First-principles data

| Compound | Space group | Case | Functional | Result |
|---|---|---|---|---|
| InGa5N6 (100) surface | C2, monoclinic | 9.7 Å film | HSE06 | avg. NN distance rNN 1.918 Å; film thickness (nucleus to nucleus) 8.376 Å; smallest interatomic separation 1.844 Å |
| Ag8Ge | - | thin film exposing the (100) face, about 9 Å thick, with Au for the outermost Ag | PBEsol | avg. NN distance rNN 2.736 Å; z_max − z_min of the atomic positions 7.007 Å; minimum distance d_min from a substitution site to any atom in the rest of the slab 2.625 Å |